Computed values

At the transition-state theory on r2SCAN+rVV10 level, the reaction CoCp(CO)2 → Co(C5H5)(CO)* + CO (CoCp(CO)2 = dicarbonyl(cyclopentadienyl)cobalt) on TiN(111) capped by 1 ML O in the next-layer N positions, with one in three O bearing H (0.93 nm² supercell, gas pressure 10 Pa) (remark: this method missed its lab check on sticking probabilities; a lower path may exist; a structure isn't fully relaxed; with estimated vibrations) shows a log10 of the attempt frequency for reaction from the adsorbed state in s⁻¹ at 250 °C of 13.0 and a log10 of the first-order rate constant for reaction of the adsorbed species, in s⁻¹, at 250 °C of -5.3.
According to transition-state theory on r2SCAN+rVV10, the reaction [C7H18NSi]* + Ru(EtCp)2 → EtCp* + [C7H18NSi]Ru(EtCp)* (Ru(EtCp)2 = bis(ethylcyclopentadienyl)ruthenium) at a full inhibitor layer of (diethylamino)trimethylsilane (bound by SiMe3(NEt2) → SiC7H18N* + ½ H2; 1.9 per nm²) on clean Ru(0001) (1.57 nm² supercell, gas pressure 10 Pa) (remark: not checked against measurements; from a constrained structure, not a true saddle; with estimated vibrations) has a log10 of the attempt frequency for reaction from the adsorbed state in s⁻¹ at 250 °C of 12.8 and a log10 of the first-order rate constant for reaction of the adsorbed species, in s⁻¹, at 250 °C of -32.7.
At the transition-state theory on r2SCAN+rVV10 level, the reaction WF6 → WF5* + F* at a full inhibitor layer of bis(dimethylamino)dimethylsilane (bound by SiMe2(NMe2)2 → SiC4H12N* + C2H6N*; 1.3 per nm²) on clean W(110) (1.48 nm² supercell, gas pressure 10 Pa) (remark: not checked against measurements; from a constrained structure, not a true saddle; the inhibitors move aside, over an unknown barrier; the top may be a constrained point on the way into the layer; with estimated vibrations) shows a log10 of the attempt frequency for reaction from the adsorbed state in s⁻¹ at 400 °C of 14.4 and a log10 of the first-order rate constant for reaction of the adsorbed species, in s⁻¹, at 400 °C of 2.1.